cubic C (#227), O substituting for C at the interstitial-type Frank partial, Burgers vector 1/3⟨111⟩, line along ⟨110⟩, fault plane (111), core structure: 5/7 ring, with every atom fourfold, one defect per 10.1 Å of line
functional: r2SCAN meta-GGA
shortest bond length of O at the dislocation core in the 0 charge state: 1.38 Å
Löwdin charge on O at the dislocation core in charge state 0: -0.28 e
core-centre distance of the minimum-energy site, charge 0: 1.9 Å
Voronoi excess volume, before segregation, of its most favourable core site at charge 0: 11.5 %